DFT results

Q: What does DFT (PBEsol) give for Lu6CN2 [No. 12]?
A: The lowest zone-center optical phonon frequency (negative if imaginary) is 87.29 1/cm.

Q: What does DFT (PBEsol) give for SmRuGe (samarium ruthenium germanide) [No. 129]?
A: The formation energy is -0.6 eV per atom.

Q: What does DFT (r2SCAN) give for Ag2CdSTe [No. 156] (remark: without LO-TO splitting)?
A: The highest optical phonon frequency at Γ is 267 1/cm.

Q: What does DFT-LDA give for the Fe-Pd compound Fe2Pd3 [No. 63] (spiral order, spins rotating in 90° steps)?
A: The near-Fermi-level density of states (DOS, window half-width ≈ 0.4 eV) is 1.156 states/eV per atom, the maximum site-projected spin moment is 2.763 Bohr magnetons and the energy referenced to the calculation started from parallel spins is 103.3 meV per Fe atom.